First-principles data

Crystal & System & Functional & Remark & Segregation energy E_seg (zero: solute substituting in bulk NiSi2, negative: bound) [eV] \\
\hline
Ru substituting for Ni at the Σ5 (310)[001] symmetric tilt grain boundary in fluorite NiSi2 & substituting on the most open Ni site, one solute atom per 0.92 nm² & DFT-r2SCAN & not checked against measurements & 0.22 \\